Calculated properties

formula	space group	theory	result
ordered RhSb₀.₇₅As₀.₂₅	Pm, No. 6	r²SCAN	nearest neighbours (Rh–As) 2.43 Å; nearest neighbours (Rh–Sb) 2.58 Å
ordered Rb₀.₂K₀.₈Br	Immm, No. 71	r2SCAN+rVV10	nearest neighbours (K–Br) 3.26 Å; nearest neighbours (Rb–Br) 3.31 Å
La₂Cu₅Ga₃	Ibam, No. 72	r²SCAN	nearest neighbours (Cu–Ga) 2.44 Å; nearest neighbours (Cu–Cu) 2.47 Å; nearest neighbours (La–Cu) 3.18 Å
ordered Sn₀.₂₅Ge₀.₇₅Se	Pmn2₁, No. 31	r2SCAN+rVV10	nearest neighbours (Ge–Se) 2.51 Å; nearest neighbours (Sn–Se) 2.72 Å